HSE06 on r2SCAN geometries gives a Zn atom (neighbours O at 1.89, 2.00, 2.00 and 2.04 Å; H at 1.95 Å; nearest metal Zn at 2.96 Å; 1.95 Å from the defect) at interstitial H (charge 0; as H on metal; nearest metals Zn at 1.7 Å, Zn at 2.0 Å, In at 3.1 Å, Ga at 3.1 Å and Zn at 3.3 Å) in amorphous In-Ga-Zn-O (In:Ga:Zn = 2:1:2) (remark: a learned potential made the glass; the structure isn't a minimum in HSE06; this form is never the stable one in HSE06) a spin-up minus spin-down s-electron count in the atomic PAW sphere of -0.008 electrons, a spin-up minus spin-down p occupancy of the atom's PAW sphere of -0.003 electrons and a d spin density integrated over the atom's PAW sphere of 0.035 electrons.
HSE06 on r2SCAN geometries predicts that a Zn atom (neighbours O at 1.92, 1.97 and 2.00 Å; nearest metal Zn at 2.49 Å; 2.06 Å from the defect) with the most spin in its sphere at an O vacancy (charge +1; the missing O was bonded to 1 In and 3 Zn; nearest metals Zn at 1.6 Å, In at 2.1 Å, Zn at 2.1 Å, Zn at 2.5 Å and Zn at 3.1 Å) in amorphous InZnO_x (In/Zn = 1/3) (remark: a learned potential made the glass; it may ionize in a larger cell; this form is never the stable one in HSE06) has a spin-up minus spin-down s-electron count in the atomic PAW sphere of 0.054 electrons, a spin-up minus spin-down p occupancy of the atom's PAW sphere of 0.050 electrons and a d spin density integrated over the atom's PAW sphere of 0.007 electrons.
HSE06 on r2SCAN geometries predicts that a Ga atom (neighbours O at 1.86, 1.86, 1.88 and 1.92 Å; nearest metal Ga at 2.81 Å; 2.28 Å from the defect) at an O vacancy (charge +1; the missing O was bonded to 3 Ga; nearest metals Ga at 1.9 Å, Ga at 2.3 Å, Ga at 2.9 Å, Ga at 3.2 Å and Ga at 3.5 Å) in amorphous Ga2O3 (remark: a learned potential made the glass; this form is never the stable one in HSE06) has a spin-up minus spin-down s-electron count in the atomic PAW sphere of 0.001 electrons, a spin-up minus spin-down p occupancy of the atom's PAW sphere of 0.002 electrons and a d spin density integrated over the atom's PAW sphere of 0.003 electrons.
HSE06 on r2SCAN geometries gives an O atom (neighbours Ga at 1.83 Å (which has 3 O), Ga at 1.87 Å (4 O), Zn at 1.89 Å (4 O); 3.31 Å from the defect) at an O vacancy (charge +1; the missing O was bonded to 3 Ga and 1 Zn; nearest metals Ga at 1.6 Å, Zn at 2.2 Å, Ga at 2.5 Å, Ga at 2.5 Å and Ga at 3.2 Å) in amorphous GaZnO_x (Ga/Zn = 5/1) (remark: a learned potential made the glass; this form is never the stable one in HSE06) a spin-up minus spin-down s-electron count in the atomic PAW sphere of 0.006 electrons and a spin-up minus spin-down p occupancy of the atom's PAW sphere of 0.052 electrons.
LAK on r2SCAN geometries gives an O atom (neighbours Ga at 1.82 Å (which has 3 O), Ga at 1.96 Å (5 O), In at 2.14 Å (6 O); 3.2 Å from the defect) at an O vacancy (charge +1; the missing O was bonded to 2 In and 1 Ga; nearest metals Ga at 1.9 Å, In at 2.1 Å, In at 3.0 Å, Ga at 3.7 Å and Ga at 3.7 Å) in a-InGaZnO4 (remark: a learned potential made the glass; it may ionize in a larger cell; this form is never the stable one in HSE06) a spin-up minus spin-down s-electron count in the atomic PAW sphere of 0.004 electrons and a spin-up minus spin-down p occupancy of the atom's PAW sphere of 0.038 electrons.
LAK on r2SCAN geometries gives an O atom (neighbours Ga at 1.85 Å (which has 3 O), Zn at 2.04 Å (4 O), Ga at 2.09 Å (5 O), In at 2.21 Å (5 O); 2.8 Å from the defect) at an O vacancy (charge +1; the missing O was bonded to 1 In, 1 Ga and 2 Zn; nearest metals Ga at 1.7 Å, Zn at 2.3 Å, In at 2.4 Å, Zn at 2.5 Å and Zn at 3.3 Å) in amorphous In-Ga-Zn oxide (In:Ga:Zn = 4:1:1) (remark: a learned potential made the glass; it may ionize in a larger cell; this form is never the stable one in HSE06) a spin-up minus spin-down s-electron count in the atomic PAW sphere of 0.005 electrons and a spin-up minus spin-down p occupancy of the atom's PAW sphere of 0.046 electrons.
LAK on r2SCAN geometries predicts that an In atom (neighbours O at 2.15, 2.18, 2.19, 2.23, 2.29 and 2.45 Å; nearest metal Zn at 3.09 Å; 4.93 Å from the defect) at an O vacancy (charge +1; the missing O was bonded to 3 In; nearest metals In at 1.8 Å, In at 2.0 Å, In at 2.2 Å, In at 3.6 Å and In at 3.6 Å) in amorphous InZnO_x (In/Zn = 5/1) (remark: a learned potential made the glass; this form is never the stable one in HSE06) has a spin-up minus spin-down s-electron count in the atomic PAW sphere of 0.001 electrons, a spin-up minus spin-down p occupancy of the atom's PAW sphere of 0.001 electrons and a d spin density integrated over the atom's PAW sphere of 0.001 electrons.
HSE06 on r2SCAN geometries predicts that a Zn atom (neighbours O at 1.90, 1.95, 2.02 and 2.08 Å; nearest metal Zn at 2.99 Å; 4.97 Å from the defect) at an O vacancy (charge +1; the missing O was bonded to 2 Ga and 2 Zn; nearest metals Ga at 1.7 Å, Zn at 2.4 Å, Zn at 2.7 Å, Ga at 2.9 Å and Zn at 3.3 Å) in amorphous Ga-Zn oxide (Ga:Zn = 1:2) (remark: a learned potential made the glass; it may ionize in a larger cell; this form is never the stable one in HSE06) has a spin-up minus spin-down s-electron count in the atomic PAW sphere of 0.001 electrons, a spin-up minus spin-down p occupancy of the atom's PAW sphere of 0.001 electrons and a d spin density integrated over the atom's PAW sphere of 0.000 electrons.
LAK on r2SCAN geometries gives a Zn atom (neighbours O at 1.91, 2.00 and 2.03 Å; nearest metal Zn at 2.79 Å; 2.1 Å from the defect) at an O vacancy (charge +1; the missing O was bonded to 4 Zn; nearest metals Zn at 1.8 Å, Zn at 2.1 Å, Zn at 2.3 Å, Zn at 2.6 Å and Zn at 3.6 Å) in amorphous InZnO_x (In/Zn = 1/5) (remark: a learned potential made the glass; it may ionize in a larger cell; this form is never the stable one in HSE06) a spin-up minus spin-down s-electron count in the atomic PAW sphere of 0.004 electrons, a spin-up minus spin-down p occupancy of the atom's PAW sphere of 0.012 electrons and a d spin density integrated over the atom's PAW sphere of 0.018 electrons.
r2SCAN gives an O atom (neighbours Ga at 2.01 Å (which has 4 O), In at 2.08 Å (5 O), In at 2.22 Å (6 O), In at 2.31 Å (6 O); 3.12 Å from the defect) at an O vacancy (charge +1; the missing O was bonded to 2 In and 1 Ga; nearest metals Ga at 1.9 Å, In at 2.0 Å, In at 2.7 Å, In at 3.3 Å and In at 3.5 Å) in amorphous InGaO_x (In/Ga = 2/1) (remark: a learned potential made the glass; it may ionize in a larger cell; this form is never the stable one in HSE06) a spin-up minus spin-down s-electron count in the atomic PAW sphere of 0.005 electrons and a spin-up minus spin-down p occupancy of the atom's PAW sphere of 0.047 electrons.
r2SCAN predicts that a Zn atom (neighbours O at 1.86, 1.93 and 1.96 Å; nearest metal Ga at 2.52 Å; 2.68 Å from the defect) at an O vacancy holding one H (charge 0; as H on metal; the missing O was bonded to 1 Ga and 3 Zn; nearest metals Ga at 1.7 Å, Zn at 2.2 Å, Zn at 2.3 Å, Zn at 2.7 Å and Zn at 3.3 Å) in amorphous GaZnO_x (Ga/Zn = 1/5) (remark: a learned potential made the glass; it may ionize in a larger cell; this form is never the stable one in HSE06) has a spin-up minus spin-down s-electron count in the atomic PAW sphere of 0.028 electrons, a spin-up minus spin-down p occupancy of the atom's PAW sphere of 0.051 electrons and a d spin density integrated over the atom's PAW sphere of 0.027 electrons.
r2SCAN gives a Zn atom (neighbours O at 2.03, 2.03, 2.07, 2.19 and 2.23 Å; H at 1.78 Å; nearest metal In at 3.13 Å; 1.78 Å from the defect) at interstitial H (charge 0; as H on metal; nearest metals Zn at 1.8 Å, Ga at 2.7 Å, Zn at 2.9 Å, In at 2.9 Å and In at 3.2 Å) in amorphous In-Ga-Zn oxide (In:Ga:Zn = 1:1:2) (remark: a learned potential made the glass; the structure isn't a minimum in HSE06; this form is never the stable one in HSE06) a spin-up minus spin-down s-electron count in the atomic PAW sphere of 0.001 electrons, a spin-up minus spin-down p occupancy of the atom's PAW sphere of 0.017 electrons and a d spin density integrated over the atom's PAW sphere of 0.058 electrons.
HSE06 on r2SCAN geometries gives an H atom (neighbours Ga at 1.63 Å (which has 4 O), Ga at 2.00 Å (5 O); nearest O at 2.41 and 2.53 Å) at an O vacancy holding one H (charge 0; as H on metal; the missing O was bonded to 2 In and 2 Ga; nearest metals In at 1.7 Å, Zn at 1.8 Å, Ga at 2.2 Å, Ga at 3.2 Å and Ga at 3.6 Å) in amorphous In-Ga-Zn-O (In:Ga:Zn = 2:3:1) (remark: a learned potential made the glass; it may ionize in a larger cell; this form is never the stable one in HSE06) a spin-up minus spin-down s-electron count in the atomic PAW sphere of 0.007 electrons.
LAK on r2SCAN geometries gives an O atom (neighbours Ga at 1.92 Å (which has 5 O), In at 2.22 Å (6 O), In at 2.32 Å (6 O), In at 2.39 Å (5 O); 2.55 Å from the defect) at interstitial H (charge 0; as H on metal; nearest metals Ga at 1.9 Å, Zn at 2.6 Å, Ga at 2.7 Å, Ga at 2.8 Å and In at 2.9 Å) in amorphous In-Ga-Zn-O (In:Ga:Zn = 2:1:1) (remark: a learned potential made the glass; this form is never the stable one in HSE06) a spin-up minus spin-down s-electron count in the atomic PAW sphere of 0.001 electrons and a spin-up minus spin-down p occupancy of the atom's PAW sphere of 0.033 electrons.
r2SCAN predicts that a Zn atom (neighbours O at 1.91, 1.93, 2.02 and 2.04 Å; nearest metal Ga at 3.05 Å; 4.2 Å from the defect) at an O vacancy holding one H (charge 0; as H on metal; the missing O was bonded to 3 Ga; nearest metals Ga at 1.5 Å, Ga at 2.0 Å, Ga at 2.7 Å, Zn at 2.8 Å and Zn at 3.4 Å) in amorphous GaZnO_x (Ga/Zn = 2/1) (remark: a learned potential made the glass; this form is never the stable one in HSE06) has a spin-up minus spin-down s-electron count in the atomic PAW sphere of 0.004 electrons, a spin-up minus spin-down p occupancy of the atom's PAW sphere of 0.002 electrons and a d spin density integrated over the atom's PAW sphere of 0.002 electrons.
r2SCAN predicts that an H atom (neighbours In at 1.87 Å (which has 4 O), In at 1.95 Å (4 O); nearest O at 2.76 and 2.82 Å) at an O vacancy holding one H (charge 0; as H on metal; the missing O was bonded to 4 In; nearest metals In at 1.9 Å, In at 2.3 Å, Zn at 2.6 Å, In at 2.8 Å and In at 2.9 Å) in amorphous In-Ga-Zn oxide (In:Ga:Zn = 10:1:1) (remark: a learned potential made the glass; it may ionize in a larger cell; this form is never the stable one in HSE06) has a spin-up minus spin-down s-electron count in the atomic PAW sphere of 0.008 electrons.
HSE06 on r2SCAN geometries gives a Ga atom (neighbours O at 1.82, 1.82, 1.85 and 1.90 Å; nearest metal Zn at 3.07 Å; 4.17 Å from the defect) at an O vacancy holding two H (charge +1; as H2; the missing O was bonded to 2 Ga and 2 Zn; nearest metals Ga at 1.9 Å, Zn at 2.4 Å, Zn at 3.0 Å, Zn at 3.0 Å and Ga at 3.1 Å) in amorphous GaZnO_x (Ga/Zn = 1/1) (remark: a learned potential made the glass; this form is never the stable one in HSE06) a spin-up minus spin-down s-electron count in the atomic PAW sphere of 0.003 electrons, a spin-up minus spin-down p occupancy of the atom's PAW sphere of 0.002 electrons and a d spin density integrated over the atom's PAW sphere of 0.001 electrons.
HSE06 on r2SCAN geometries gives an O atom (neighbours Ga at 1.90 Å (which has 4 O), Ga at 1.91 Å (3 O), Zn at 2.07 Å (3 O), Zn at 2.20 Å (4 O); 2.7 Å from the defect) at an O vacancy holding one H (charge 0; as H on metal; the missing O was bonded to 1 In, 1 Ga and 2 Zn; nearest metals Zn at 1.7 Å, Zn at 1.9 Å, Ga at 2.2 Å, In at 2.4 Å and Ga at 3.5 Å) in amorphous In-Ga-Zn oxide (In:Ga:Zn = 1:4:1) (remark: a learned potential made the glass; this form is never the stable one in HSE06) a spin-up minus spin-down s-electron count in the atomic PAW sphere of 0.009 electrons and a spin-up minus spin-down p occupancy of the atom's PAW sphere of 0.052 electrons.
LAK on r2SCAN geometries gives an In atom (neighbours O at 2.08, 2.12, 2.16, 2.17 and 2.22 Å; nearest metal In at 3.13 Å; 6.92 Å from the defect) at an O vacancy (charge +1; the missing O was bonded to 2 In and 2 Zn; nearest metals Zn at 2.1 Å, Zn at 2.2 Å, In at 2.3 Å, In at 2.6 Å and Zn at 3.3 Å) in amorphous InZnO_x (In/Zn = 1/2) (remark: a learned potential made the glass; it may ionize in a larger cell; this form is never the stable one in HSE06) a spin-up minus spin-down s-electron count in the atomic PAW sphere of 0.005 electrons, a spin-up minus spin-down p occupancy of the atom's PAW sphere of 0.003 electrons and a d spin density integrated over the atom's PAW sphere of 0.001 electrons.
r2SCAN predicts that a Ga atom (neighbours O at 1.90, 1.91, 1.92, 1.95 and 2.12 Å; nearest metal In at 3.16 Å; 4.94 Å from the defect) at an O vacancy (charge +1; the missing O was bonded to 1 In, 1 Ga and 1 Zn; nearest metals Ga at 1.7 Å, Zn at 1.9 Å, In at 2.1 Å, In at 3.2 Å and Ga at 3.3 Å) in amorphous In-Ga-Zn-O (In:Ga:Zn = 4:2:3) (remark: a learned potential made the glass; this form is never the stable one in HSE06) has a spin-up minus spin-down s-electron count in the atomic PAW sphere of 0.002 electrons, a spin-up minus spin-down p occupancy of the atom's PAW sphere of 0.002 electrons and a d spin density integrated over the atom's PAW sphere of 0.001 electrons.
r2SCAN predicts that a Ga atom (neighbours O at 1.83, 1.85, 1.86 and 1.93 Å; nearest metal In at 3.00 Å; 4.41 Å from the defect) at an O vacancy holding two H (charge +1; as H2; the missing O was bonded to 3 Ga; nearest metals Ga at 2.2 Å, Ga at 2.2 Å, Ga at 2.5 Å, In at 3.5 Å and Ga at 3.7 Å) in amorphous InGaO_x (In/Ga = 1/5) (remark: a learned potential made the glass; it may ionize in a larger cell; this form is never the stable one in HSE06) has a spin-up minus spin-down s-electron count in the atomic PAW sphere of 0.009 electrons, a spin-up minus spin-down p occupancy of the atom's PAW sphere of 0.005 electrons and a d spin density integrated over the atom's PAW sphere of 0.001 electrons.
HSE06 on r2SCAN geometries predicts that an In atom (neighbours O at 2.11, 2.15, 2.16 and 2.22 Å; nearest metal In at 3.02 Å; 3.68 Å from the defect) with the most spin in its sphere at an O vacancy holding one H (charge 0; as H on metal; the missing O was bonded to 3 In and 1 Zn; nearest metals In at 2.0 Å, In at 2.1 Å, Zn at 2.4 Å, Zn at 3.2 Å and Zn at 3.2 Å) in amorphous In-Ga-Zn oxide (In:Ga:Zn = 2:1:3) (remark: a learned potential made the glass; it may ionize in a larger cell; this form is never the stable one in HSE06) has a spin-up minus spin-down s-electron count in the atomic PAW sphere of 0.116 electrons, a spin-up minus spin-down p occupancy of the atom's PAW sphere of 0.048 electrons and a d spin density integrated over the atom's PAW sphere of 0.008 electrons.
LAK on r2SCAN geometries predicts that an O atom (neighbours Ga at 1.84 Å (which has 4 O), In at 2.08 Å (5 O), In at 2.23 Å (6 O); 3.3 Å from the defect) at an O vacancy holding one H (charge 0; as H on metal; the missing O was bonded to 2 In, 1 Ga and 1 Zn; nearest metals Zn at 1.9 Å, Ga at 2.0 Å, In at 2.1 Å, In at 2.2 Å and Ga at 3.7 Å) in amorphous In-Ga-Zn-O (In:Ga:Zn = 3:1:2) (remark: a learned potential made the glass; it may ionize in a larger cell; this form is never the stable one in HSE06) has a spin-up minus spin-down s-electron count in the atomic PAW sphere of 0.006 electrons and a spin-up minus spin-down p occupancy of the atom's PAW sphere of 0.035 electrons.
r2SCAN predicts that a Ga atom (neighbours O at 1.82, 1.83 and 1.86 Å; nearest metal Ga at 3.03 Å; 1.84 Å from the defect) with the most spin in its sphere at an O vacancy (charge +1; the missing O was bonded to 3 Ga; nearest metals Ga at 1.7 Å, Ga at 1.8 Å, Ga at 1.9 Å, Zn at 3.5 Å and Zn at 3.5 Å) in amorphous In-Ga-Zn oxide (In:Ga:Zn = 1:3:2) (remark: a learned potential made the glass; this form is never the stable one in HSE06) has a spin-up minus spin-down s-electron count in the atomic PAW sphere of 0.055 electrons, a spin-up minus spin-down p occupancy of the atom's PAW sphere of 0.088 electrons and a d spin density integrated over the atom's PAW sphere of 0.010 electrons.
LAK on r2SCAN geometries predicts that a Zn atom (neighbours O at 1.93, 1.95, 2.01 and 2.19 Å; nearest metal Zn at 2.70 Å; 2.62 Å from the defect) at interstitial H (charge 0; as H on metal; nearest metals Zn at 1.8 Å, Zn at 2.0 Å, In at 2.4 Å, Zn at 2.6 Å and In at 3.0 Å) in amorphous In-Ga-Zn-O (In:Ga:Zn = 1:1:4) (remark: a learned potential made the glass; the structure isn't a minimum in HSE06; this form is never the stable one in HSE06) has a spin-up minus spin-down s-electron count in the atomic PAW sphere of -0.003 electrons, a spin-up minus spin-down p occupancy of the atom's PAW sphere of -0.003 electrons and a d spin density integrated over the atom's PAW sphere of 0.002 electrons.
LAK on r2SCAN geometries predicts that a Ga atom (neighbours O at 1.82, 1.83 and 1.84 Å; nearest metal Ga at 2.99 Å; 1.98 Å from the defect) with the most spin in its sphere at an O vacancy (charge +1; the missing O was bonded to 3 Ga; nearest metals Ga at 2.0 Å, Ga at 2.1 Å, Ga at 2.4 Å, Ga at 2.8 Å and Ga at 3.3 Å) in amorphous In-Ga oxide (In:Ga = 1:2) (remark: a learned potential made the glass; this form is never the stable one in HSE06) has a spin-up minus spin-down s-electron count in the atomic PAW sphere of 0.079 electrons, a spin-up minus spin-down p occupancy of the atom's PAW sphere of 0.084 electrons and a d spin density integrated over the atom's PAW sphere of 0.010 electrons.
HSE06 on r2SCAN geometries gives an H atom (neighbours Zn at 1.66 Å (which has 4 O), Ga at 1.92 Å (4 O); nearest O at 2.10 and 2.51 Å) with the most spin in its sphere at interstitial H (charge 0; as H on metal; nearest metals Zn at 1.7 Å, Ga at 1.9 Å, In at 2.9 Å, Ga at 3.1 Å and In at 3.1 Å) in amorphous In-Ga-Zn-O (In:Ga:Zn = 2:2:1) (remark: a learned potential made the glass; the structure isn't a minimum in HSE06; this form is never the stable one in HSE06) a spin-up minus spin-down s-electron count in the atomic PAW sphere of 0.198 electrons.